Calculated properties

crystal & symmetry & case & theory & remark & formation energy [eV] & lab value \\
\hline
cubic Al1 Rh1 & Pm-3m, cubic & V$_{Rh}^{0}$, removed Rh referred to the pure element & r²SCAN & not checked against measurements & 1.96 & - \\
cubic Ru1 Ti1 & Pm-3m, cubic & V$_{Ru}^{0}$, removed Ru referred to the pure element & r2SCAN+rVV10 on rescaled r2SCAN geometries & not checked against measurements & 2.99 & - \\
cubic Cu & Fm-3m, cubic & V$_{Cu}^{0}$ & r²SCAN & not checked against measurements & 1.16 & Cu (Fm-3m): vacancy formation energy 1.29 eV (monovacancy) \\
tetragonal Al1 Ti1 & P4/mmm, tetragonal & V$_{Al}^{0}$, removed Al referred to the pure element & r2SCAN+rVV10 on rescaled r2SCAN geometries & not checked against measurements; run without spin, though r2SCAN would give the crystal moments & 3.13 & - \\
hexagonal Al1 N1 Ti2 & P6$_{3}$/mmc, hexagonal & V$_{N}^{0}$, removed N referred to the pure element & r²SCAN & not checked against measurements & 5.00 & - \\
ScAl & Pm-3m & neutral Al vacancy, removed Al referred to the pure element & r2SCAN+rVV10 on rescaled r2SCAN geometries & not checked against measurements & 1.51 & - \\
tetragonal Ir1 O2 & P4$_{2}$/mnm, tetragonal & V$_{Ir}^{0}$, removed Ir referred to the pure element & r²SCAN & not checked against measurements & 3.89 & - \\
Ni3Si & Pm-3m & neutral Si vacancy, removed Si referred to the pure element & PBEsol on rescaled r2SCAN geometries & not checked against measurements & 4.10 & - \\
hexagonal Al1 C1 V2 & P6$_{3}$/mmc, hexagonal & v$_{C}^{0}$, removed C referred to the pure element & r2SCAN+rVV10 on rescaled r2SCAN geometries & not checked against measurements & 2.71 & - \\
Hf & P63/mmc & neutral Hf vacancy & PBEsol on rescaled r2SCAN geometries & not checked against measurements & 2.36 & Hf (α (hcp), P63/mmc): vacancy formation energy 2.45 eV \\
cubic Al1 Ir1 & Pm-3m, cubic & V$_{Al}^{0}$, removed Al referred to the pure element & r2SCAN+rVV10 on rescaled r2SCAN geometries & not checked against measurements; the real crystal is probably full of vacancies, unlike this ideal one & 1.49 & - \\
cubic C1 Nb1 & Fm-3m, cubic & V$_{Nb}^{0}$, removed Nb referred to the pure element & RPBE on rescaled r2SCAN geometries & not checked against measurements; the defect's cell may have distorted, which slightly raises its energy & 4.35 & - \\
tetragonal Al2 Cu1 & I4/mcm, tetragonal & V$_{Cu}^{0}$, removed Cu referred to the pure element & r²SCAN & not checked against measurements & 1.16 & - \\
W2C & P-31m & neutral W vacancy, removed W referred to the pure element & r2SCAN+rVV10 on rescaled r2SCAN geometries & not checked against measurements & 1.54 & - \\
cubic V & Im-3m, cubic & v$_{V}^{0}$ & r²SCAN & not checked against measurements; run without spin, though r2SCAN would give the crystal moments & 2.60 & V (Im-3m): vacancy formation energy 2.1 eV (monovacancy formation enthalpy, positron annihilation) \\
hexagonal Al1 C1 Ti2 & P6$_{3}$/mmc, hexagonal & V$_{Ti}^{0}$, reconstructed, with one Al atom moved from its own site to a site of Ti, removed Ti referred to the pure element & r2SCAN+rVV10 on rescaled r2SCAN geometries & not checked against measurements & 4.66 & - \\
cubic Al2 Au1 & Fm-3m, cubic & V$_{Au}^{0}$, removed Au referred to the pure element & r2SCAN+rVV10 on rescaled r2SCAN geometries & not checked against measurements & 3.07 & - \\
TiAlN2 & I41/amd & neutral Ti vacancy, reconstructed, with one Al atom moved from its own site to a site of Ti, removed Ti referred to the pure element & r2SCAN+rVV10 on rescaled r2SCAN geometries & not checked against measurements & 2.36 & - \\
MoN & Pnma & neutral N vacancy, removed N referred to the pure element & RPBE on rescaled r2SCAN geometries & not checked against measurements; the defect's cell may have distorted, which slightly raises its energy & 1.45 & - \\
OsAl & Pm-3m & neutral Al vacancy, reconstructed, with one Os atom moved from its own site to a site of Al, removed Al referred to the pure element & r2SCAN+rVV10 on rescaled r2SCAN geometries & not checked against measurements & 3.31 & - \\
TiSi2 & Cmcm & neutral Si vacancy, the lowest of the inequivalent Si sites, removed Si referred to the pure element & r²SCAN & not checked against measurements & 0.69 & - \\
ZrB2 & P6/mmm & neutral Zr vacancy, removed Zr referred to the pure element & PBEsol on rescaled r2SCAN geometries & not checked against measurements & 5.70 & - \\
cubic Mo3 Si1 & Pm-3n, cubic & V$_{Si}^{0}$, removed Si referred to the pure element & RPBE on rescaled r2SCAN geometries & not checked against measurements & 3.50 & - \\
NbN & P-6m2 & neutral Nb vacancy, removed Nb referred to the pure element & PBEsol on rescaled r2SCAN geometries & not checked against measurements & 3.69 & - \\
VC & Fm-3m & neutral V vacancy, reconstructed, with host C displaced off the lattice sites, removed V referred to the pure element & r2SCAN+rVV10 on rescaled r2SCAN geometries & not checked against measurements; run without spin, though r2SCAN would give the crystal moments & 4.73 & - \\
NbAl3 & I4/mmm & neutral Al vacancy, the lowest of the inequivalent Al sites, removed Al referred to the pure element & r2SCAN+rVV10 on rescaled r2SCAN geometries & not checked against measurements & 2.51 & - \\
cubic Al1 Co1 & Pm-3m, cubic & V$_{Al}^{0}$, removed Al referred to the pure element & r²SCAN & not checked against measurements; run without spin, though r2SCAN would give the crystal moments & 3.24 & - \\